{"compound": "O2 Rb2 Sn1", "space_group": "P2_12_12_1", "method": "r²SCAN", "net spin moment [μB/atom]": 0.00}
{"compound": "perovskite SrRhO3", "space_group": "Pnma", "system": "(011) slab", "method": "r²SCAN", "WF [eV]": 4.35}